Simulation summary

compound  space group  method  static k value
vacancy-ordered double perovskite rubidium hexachloroplatinate  Fm3̄m  GGA-PBEsol  6.5